Li4ZnN2 (space group Immm); DFT (r2SCAN); E_form -0.44 eV per atom
Ti₃O(PO₄)₃ (space group P2₁/m); r²SCAN+U; E_form -2.86 eV per atom
Li₈Sb₂Te (space group I4/mmm); DFT (r2SCAN); E_form -0.84 eV per atom
FeCoSi (space group Pnma); DFT (r2SCAN); E_form -0.26 eV per atom
YIrGe (space group Pnma); DFT (r2SCAN); E_form -1.02 eV per atom
MgGa2SiN4 (space group I-42m); DFT (r2SCAN); E_form -0.97 eV per atom
ordered Mg₀.₅Hg₀.₅Te (space group I4̄2d); r²SCAN+rVV10; E_form -0.58 eV per atom
Mn₂VGa (space group P4/mmm); DFT (r2SCAN); E_form -0.29 eV per atom
CsCaPO₄ (space group P2₁/m); DFT (r2SCAN); E_form -2.85 eV per atom
ordered Mg₀.₇₅Hg₀.₂₅Te (space group P4̄3m); DFT (r2SCAN); E_form -0.84 eV per atom
ZrNbGa (space group I4/mmm); DFT (r2SCAN); E_form -0.51 eV per atom
NaBC (space group P6₃/mmc); DFT (r2SCAN); E_form -0.12 eV per atom
Bi₂Sn₃Se₆ (space group Cmcm); optB86b-vdW; E_form -0.41 eV per atom
Ca2(O2)F2 (space group P-3m1); r²SCAN+rVV10; E_form -3.16 eV per atom
CaTiF₅ (space group C2/c); r²SCAN+U+rVV10; E_form -3.92 eV per atom
Cu₇V₆O₁₉ (space group P1̄); r²SCAN+U; E_form -1.75 eV per atom